Calculated properties

monoclinic hafnium(IV) oxide, Cu–N defect pair (Cuᵢ–N_O), charge +1, spin 1/2, on the O site with 3 Hf at a mean 2.08 Å, about C1 symmetry, nucleus: Hf with 6 O at 2.03 to 2.31 Å and 1 N at 2.09 Å, 3.19 Å from the atom with the most spin | DD-PBE0 on HSE06 geometries (remark: hardly checked against measurements for such a metal; the isotropic part lacks core polarization) | isotropic hyperfine coupling constant of ¹⁷⁷Hf -5.28 MHz | ¹⁷⁷Hf anisotropic hyperfine parameter b (A∥ = a + 2b) 0.32 MHz